First-principles data

Task: estimate the ωB97M-V/C-PCM//B3LYP-D4 result for Nb–O bond cleavage in NbO(OH)₂-ONbO(OH)₂ (a cluster model of Nb₂O₅) by HF₂⁻ in aqueous solution (3 additional explicit water molecules, 1 M etchant, pathway in which the metal first binds the incoming group) (remark: this method missed its lab check; includes the metal's uptake of water; the metal may hold too few waters; forms with a further bridge, which can be much lower, were left out).
Answer: free energy of the Nb–O bond-breaking transition state TS4 relative to the isolated reactants at 25 °C -62.9 kJ mol⁻¹ and relative free energy of the product complex (PC) at 25 °C, with the sum of the isolated reactants set to zero -73.5 kJ mol⁻¹

Task: estimate the r2SCAN result for an O atom (bonded to 1 In, 1 Ga and 2 Zn; 3.39 Å from the defect) at interstitial H (charge +1; as a hydroxyl; nearest metals Zn at 2.3 Å, Zn at 2.4 Å, In at 2.6 Å, Zn at 2.7 Å and Ga at 2.9 Å) in InGaZnO₄ in a low-density amorphous state at 4.75 g/cm³ (remark: such values missed their lab check; a learned potential made the glass).
Answer: electric quadrupole coupling constant C_Q of the O-17 nucleus -2.84 MHz and quadrupolar asymmetry 0.37

Task: estimate the r2SCAN+rVV10 result for a single Mo adatom on one layer of pseudomorphic Cu on Ir(111) (remark: the adatom is metastable, as it's lower once it enters or rearranges the surface; it's partly embedded in the top layer; the added element's arrangement is assumed).
Answer: energy change on swapping places with a surface atom -1.372 eV

Task: estimate the ωB97M-V/SMD//B3LYP-D4 result for the intermediate in the aqueous cleavage of the Si-Ge bond of SiH2(GeH3)-GeH3 (a cluster model of SiGe) by water (helped by H3PO4) (3 further explicit waters, etchant at 1 mol/L, direct path with no adduct; at this point: with the bond broken and a new group on the center) (remark: a structure keeps a stray imaginary mode).
Answer: charge of the central Si in Knizia's intrinsic atomic orbital scheme 0.86 e, charge of the departing Ge atom in the intrinsic atomic orbital basis -0.39 e and Wiberg bond index of the newly formed Si–O bond 0.66

Task: estimate the r2SCAN result for a Zn atom (bonded to 4 O; 3.81 Å from the defect) at an O vacancy holding one H (charge +1; as H on metal; the missing O was bonded to 1 In, 1 Ga and 1 Zn; nearest metals Ga at 1.8 Å, Zn at 1.9 Å, In at 2.2 Å, In at 3.5 Å and Ga at 3.5 Å) in amorphous In-Ga-Zn oxide (In:Ga:Zn = 2:1:2) (remark: such values missed their lab check; a learned potential made the glass; the sign means little, as η is near 1).
Answer: C_Q (e²qQ/h) of ⁶⁷Zn 13.1 MHz and quadrupolar asymmetry 0.93

Q: What does optB88-vdW//rev-vdW-DF2 give for Ti(CH3)Cp adsorbed on Si-terminated TiSi(210) (axes b < c < a) (remark: the same calculation in rev-vdW-DF2 missed its lab check)?
A: The formation energy relative to Ti(s), CH₄(g) and H₂(g) is 3.91 eV.

Q: What does rev-vdW-DF2//r2SCAN+rVV10 give for the reaction Zr* + 4 F* + 2 CH4(g) → Zr vacancy + ZrF2(CH3)2(g) + 2 HF(g) at a top Zr atom (originally bonded to 6 F) on amorphous-phase ZrF₄ (1.39 nm² surface cell) (remark: r2SCAN+rVV10 missed its lab check on which materials etch; one site of one small amorphous model)?
A: The total reaction energy per atom removed is 7.16 eV.

Q: What does transition-state theory on r2SCAN+rVV10 give for the reaction [C2H5O]* + Hf(MeCp)2Me(OMe) → Me* + [C2H5O]Hf(MeCp)2(OMe) (Hf(MeCp)2Me(OMe) = methoxo(methyl)bis(methylcyclopentadienyl)hafnium) at a full inhibitor layer of ethanol (bound by EtOH → C2H5O* + ½ H2; 6.7 per nm²) on clean (110) facet of W (10 Pa gas pressure, 1.48 nm² cell) (remark: not checked against measurements; a higher saddle may lie on the way; an inhibitor lifts off the surface, over an unknown barrier; from a constrained structure, not a true saddle; includes a rearrangement of the surface; the top may be a constrained point on the way into the layer; with estimated vibrations)?
A: The log10 of the prefactor of the reaction from the adsorbed state in s⁻¹ at 250 °C is 9.7 and the lg(k/s⁻¹) for the reaction starting from the adsorbed state, 250 °C is -18.3.

Task: estimate the r2SCAN+rVV10 result for the reaction [C2H3O2]* + HfCp2Cl2 → Cl* + [C2H3O2]Hf(C5H5)2Cl (HfCp2Cl2 = dichlorobis(cyclopentadienyl)hafnium) at a full inhibitor layer of acetic acid (bound by AcOH + OH* → C2H3O2* + H2O; 3.4 per nm²) on amorphous SiO2 with 4.1 OH per nm² (1.45 nm² cell) (remark: not checked against measurements; a spectator ligand has slipped on or left its metal; one patch of a glass that a learned potential made; the slab has a lower form).
Answer: final-state energy with products adsorbed, relative to reactants at infinite separation 0.20 eV

Task: estimate the r2SCAN+rVV10//rev-vdW-DF2 result for CH3CH(CH3)C(CH3)CH3 adsorbed on Ru(10-15) (remark: the same calculation in rev-vdW-DF2 missed its lab check).
Answer: ΔE_form (ref. CH₄(g) and H₂(g)) 2.77 eV

Task: estimate the PBE0-D3(BJ)//ωB97X-D3(BJ) result for dissociative ionization of gas-phase TaCl₅(C₂H₄) by electron impact to give TaCl₄(C₂H₄)⁺ + Cl + 2e⁻ (remark: not checked against measurements).
Answer: thermochemical threshold at 0 K 10.55 eV

Task: estimate the PBEsol result for antipolar orthorhombic (Pbca) ZrO2 with Ce on 12.5% of the cation sites, with the dopants filling adjacent cation planes in turn, normal to the polar phase's b axis (stress-free, Zr28Ce4O64 cell) (remark: not checked against measurements).
Answer: energy difference from the polar Pca2_1 phase, E − E(Pca2_1) -3.6 meV per formula unit

Q: What does PBE0-D3(BJ)//ωB97X-D3(BJ) give for the gas-phase dissociation VCl3(OEt) → VCl3 + OEt (remark: not checked against measurements; a structure keeps a stray imaginary mode)?
A: The bond strength (BDE, 0 K) is 3.13 eV.

Q: What does B2GP-PLYP-D3(BJ)//ωB97X-D3(BJ) give for the gas-phase dissociation WO2F2 → WO2F + F (remark: not checked against measurements)?
A: The bond strength (BDE, 0 K) is 6.10 eV.

Task: estimate the HSE06 on r2SCAN+rVV10 geometries result for layered hexagonal (held flat) GaN with Lu on 4.17% of the cation sites (stress-free, one quasi-random Ga46Lu2N48 cell) (remark: not checked against measurements).
Answer: relative energy with respect to the wurtzite phase 455.7 meV per formula unit

Task: estimate the r2SCAN+rVV10 result for hexagonal WSe₂ (2H, P63/mmc) with 6.25% N occupancy of the Se site (2.0×10²¹ N atoms/cm³) (charge-neutral periodic doped supercell of the layered bulk, at the pristine r2SCAN+rVV10 lattice parameters) (remark: not checked against measurements).
Answer: average relative change in lattice parameter for an unconstrained cell -0.441 %, Δc/c upon cell relaxation -0.026 %, strain ⊥ c expected on cell optimisation -0.648 %, doping-induced linear strain coefficient β (ε = βN) -2.19 Å3 and computed change in Eg due only to the lattice strain from the dopants 0.005 eV

Task: estimate the PBEsol (partly with r2SCAN force constants) + T-matrix and Boltzmann transport result for substitutional Cr on the Si site (Cr_Si) in β-trisilicon tetranitride (P6₃/m) (1×10^20 uncharged defects per cm³, each with 2 unpaired electrons) (remark: the same calculation in r2SCAN missed its lab check; leaves out scattering by the defect's spin or reorientation; this method makes the pure crystal's conductivity far too high).
Answer: average phonon-defect relaxation rate 1/τ at 2 THz, force-constant change only 0.49 ns⁻¹, average phonon-defect relaxation rate 1/τ at 3 THz, force-constant change only 4.6 ns⁻¹, average phonon-defect relaxation rate 1/τ at 4 THz, force-constant change only 8.4 ns⁻¹, average phonon-defect relaxation rate 1/τ at 6 THz, force-constant change only 73 ns⁻¹, average phonon-defect relaxation rate 1/τ at 8 THz, force-constant change only 93 ns⁻¹ and average phonon-defect relaxation rate 1/τ at 12 THz, force-constant change only 67 ns⁻¹

Task: estimate the PBEsol on r2SCAN geometries result for vacancy-mediated migration of Cu in tungsten monocarbide (P6̄m2) (replacing tungsten, paired with a vacancy on the W sublattice, rich limits from elemental solids or vacancy formation energy falling to zero, secondary compounds ignored) (remark: the same calculation in r2SCAN missed its lab check; diffusion in real samples may be far faster).
Answer: activation energy of diffusion with equilibrium vacancies, W-rich 9.54 eV and activation energy of diffusion with equilibrium vacancies, C-rich 9.05 eV

Task: estimate the transition-state theory on rev-vdW-DF2//r2SCAN+rVV10 (no better than guessing on published processes) result for the initial uptake of MoOF4 after the inhibitor bis(dimethylamino)dimethylsilane (100 Pa; a full layer wherever it stays) on bare Mo(110) versus amorphous SiO2 with 4.1 OH per nm² (precursor at 10 Pa) (remark: this method missed its lab check on sticking probabilities; first steps on ideal surfaces, not a film's selectivity; one patch of a glass that a learned potential made; the slab has a lower form; this approach missed its lab check on selectivity; uptake on Mo(110) is rough).
Answer: log10 uptake rate on Mo(110) minus log10 uptake rate on SiO₂ at 250 °C 8.8

Task: estimate the rev-vdW-DF2 result for Mo(PF₃)₅ surface species on an MoSi₂(112) slab (tetragonal, Si-terminated).
Answer: nearest surface Si distance from adsorbate Mo 2.70 angstrom, maximum Mo-P bond length within the adsorbate 2.36 angstrom and maximum F-P bond length within the adsorbate 1.60 angstrom

Task: estimate the ωB97M-V//PBE0-D3(BJ) result for the gas-phase reaction [YI3]2 → 2 YI3 (remark: not checked against measurements).
Answer: ΔH_diss at 298 K 201.5 kJ mol⁻¹, reaction Gibbs energy, ΔrG, at T = 298 K and p = 1 bar 148 kJ mol⁻¹, reaction Gibbs energy, ΔrG, at T = 500 K and p = 1 bar 108 kJ mol⁻¹ and reaction Gibbs energy, ΔrG, at T = 700 K and p = 1 bar 68 kJ mol⁻¹

Task: estimate the harmonic transition-state theory on RPBE//rev-vdW-DF2 result for the reaction chd* → cyclo[CH2CHCHCHCHCH]* + H* on Si-terminated C54-TiSi2(111) (chd: 1,3-cyclohexadiene) (remark: the reactant is unbound in this method, so this means little).
Answer: log10(k1/s⁻¹), forward step, T = 200 °C 7.3, log10(k1/s⁻¹), forward step, T = 300 °C 8.5 and log10(k1/s⁻¹), forward step, T = 400 °C 9.3

Q: What does RPBE-D3//r2SCAN+rVV10 give for GeH₄ on defective single-layer MoS₂ (unsupported), with 1 in 16 S sites of the top S layer vacant (molecular adsorption, coverage 0.72 nm⁻²) (remark: not checked against measurements)?
A: The adsorption energy E_ads (negative = exothermic) is -0.27 eV.

Q: What does B2GP-PLYP-D3(BJ)//ωB97X-D3(BJ) give for dissociative electron attachment to gas-phase TaF(OH) producing TaF⁻ and OH (remark: not checked against measurements; a ground state's spin is unsure)?
A: The thermochemical threshold at 0 K is 5.02 eV.